Simulation summary

Crystal & Space group & System & Functional & Remark & Result \\
\hline
MoTiCN & Pm & - & DFT (r2SCAN) & - & density of states within about 0.4 eV of the Fermi level 0.282 states/eV per atom \\
Ti$_{2}$CdSi & Pmmm & - & PBE+rVV10L & - & density of states within about 0.4 eV of the Fermi level 0.869 states/eV per atom \\
CoPdSi & P-62m & spins alternating (0001) planes & DFT (PBEsol) & - & density of states within about 0.4 eV of the Fermi level 0.863 states/eV per atom; largest spin moment on one atom 0.000 μB; energy relative to the ferromagnetic start 5.59 meV per Co atom \\
Nb$_{5}$C$_{6}$ & P6$_{3}$/mcm & - & DFT (PBEsol) & - & density of states within about 0.4 eV of the Fermi level 0.344 states/eV per atom \\
GeSi$_{3}$C$_{3}$Sn & P3m1 & - & DFT-LDA & - & density of states within about 0.4 eV of the Fermi level 0.143 states/eV per atom \\
Sc2Pt8GaSb & R3m & - & DFT (r2SCAN) & - & density of states within about 0.4 eV of the Fermi level 0.420 states/eV per atom \\
Al$_{6}$PAs$_{3}$Sb$_{2}$ & P3m1 & - & revPBE & - & density of states within about 0.4 eV of the Fermi level 0.329 states/eV per atom \\
NbWTi2O8 & P2/m, #10 & (010) in-plane biaxial strain of +1% & DFT (PBE) & - & density of states within about 0.4 eV of the Fermi level 0.503 states/eV per atom; energy relative to the unstrained cell 2.177 meV/atom; mean in-plane stress, positive in tension 3.619 GPa \\
IrCo$_{2}$PdSi$_{8}$ & P4/mmm & - & DFT-LDA & - & density of states within about 0.4 eV of the Fermi level 0.283 states/eV per atom \\
NbMoN$_{2}$ & P-6 & - & DFT (PBEsol) & - & density of states within about 0.4 eV of the Fermi level 0.530 states/eV per atom \\
platinum monosilicide (PtSi) & Pnma & on the lattice of NiSi & DFT (PBEsol) & - & density of states within about 0.4 eV of the Fermi level 0.208 states/eV per atom \\
Ti$_{2}$VSnSe$_{8}$ & P-3m1 & - & DFT (PBE) & - & density of states within about 0.4 eV of the Fermi level 0.411 states/eV per atom; spin polarisation near the Fermi level 35.10 %; largest spin moment on one atom 1.633 μB \\
Sb$_{2}$Ba$_{2}$CuO$_{6}$ & I4/mmm & - & vdW-DF-C09 & - & density of states within about 0.4 eV of the Fermi level 0.161 states/eV per atom \\
NbWCN & Pmm2 & - & r2SCAN+SOC & - & density of states within about 0.4 eV of the Fermi level 0.108 states/eV per atom \\
AlGaNP & Pc & - & DFT (PBE) & - & density of states within about 0.4 eV of the Fermi level 0.069 states/eV per atom \\
Bi & Fm-3m & - & DFT-LDA & - & density of states within about 0.4 eV of the Fermi level 0.764 states/eV per atom \\
W$_{3}$TaS$_{6}$Se$_{2}$ & Imm2 & - & rev-vdW-DF2 & doubtful & density of states within about 0.4 eV of the Fermi level 0.233 states/eV per atom \\
Ga$_{2}$NP & P3m1 & at 1.5 GPa & DFT-LDA & - & density of states within about 0.4 eV of the Fermi level 0.059 states/eV per atom \\
monoclinic Nb$_{6}$C$_{5}$ & - & -2.4% biaxial strain in the (001) plane & DFT (PBEsol) & - & density of states within about 0.4 eV of the Fermi level 0.328 states/eV per atom; energy relative to the unstrained cell 23.78 meV/atom; mean in-plane stress, positive in tension -13.31 GPa \\
Co3NiSi8 & I4/mmm & - & DFT (PBEsol) & - & density of states within about 0.4 eV of the Fermi level 0.262 states/eV per atom \\
In4B2NSb5 & P3m1 & - & DFT (PBEsol) & - & density of states within about 0.4 eV of the Fermi level 0.366 states/eV per atom \\
tantalum(IV) carbide (TaC) & P6$_{3}$mc & - & DFT (r2SCAN) & - & density of states within about 0.4 eV of the Fermi level 0.382 states/eV per atom \\
RuCoNi$_{2}$Si$_{8}$ & P2/m & -3% biaxial strain in the (001) plane & DFT (PBE) & - & density of states within about 0.4 eV of the Fermi level 0.259 states/eV per atom \\
MoTeO$_{6}$ & Pmn2$_{1}$ & - & r2SCAN+rVV10 & doubtful: the average over energy may be far from the value at the Fermi level itself, and can even change the other way & density of states within about 0.4 eV of the Fermi level 0.144 states/eV per atom \\
Cd$_{2}$SbBr & P3m1 & - & r2SCAN+rVV10 & - & density of states within about 0.4 eV of the Fermi level 0.210 states/eV per atom \\
Ta$_{2}$NbAl$_{9}$ & Fmmm & - & WC & - & density of states within about 0.4 eV of the Fermi level 0.182 states/eV per atom \\
W$_{4}$Mo$_{3}$N$_{7}$ & P-6m2 & +2.4% biaxial strain in the (11-20) plane, other dimensions held & DFT (PBE) & - & density of states within about 0.4 eV of the Fermi level 0.594 states/eV per atom \\
W$_{5}$Te$_{8}$ & P-3m1 & - & LAK & - & density of states within about 0.4 eV of the Fermi level 0.642 states/eV per atom \\
vaesite (nickel disulphide) & - & +1% biaxial strain in the (001) plane & DFT (PBEsol) & - & density of states within about 0.4 eV of the Fermi level 0.700 states/eV per atom; energy relative to the unstrained cell 1.447 meV/atom; mean in-plane stress, positive in tension 1.736 GPa \\
CoNi$_{3}$Si$_{8}$ & Cmmm & -0.8% uniaxial strain along [010] & DFT (r2SCAN) & - & density of states within about 0.4 eV of the Fermi level 0.154 states/eV per atom; energy relative to the unstrained cell 0.398 meV/atom; uniaxial stress, positive in tension -1.164 GPa \\
elemental tin (Sn) & Immm & at 1 GPa & LDA (VWN) & - & density of states within about 0.4 eV of the Fermi level 0.505 states/eV per atom \\
RhCo2 & P-6m2 & +2% uniaxial strain along [0001] & DFT (PBE) & - & density of states within about 0.4 eV of the Fermi level 1.125 states/eV per atom; spin polarisation near the Fermi level -33.95 %; largest spin moment on one atom 1.947 μB; uniaxial stress, positive in tension 6.583 GPa \\